Simulation summary

- GaPS3Se (P1), N dopant on a S site, Wyck. 1a, frac. coords. 0.36 0.86 0.26: r2SCAN with HSE06 band edges (remark: further charges may be stable) number of unpaired electrons in the 0 charge state 1, number of unpaired electrons in the -1 charge state 0.00
- hexagonal zinc metatitanate, Al dopant on a Ti site: r2SCAN with HSE06 band edges number of unpaired electrons in the +1 charge state 0.00, number of unpaired electrons in the 0 charge state 1, number of unpaired electrons in the -1 charge state 0.00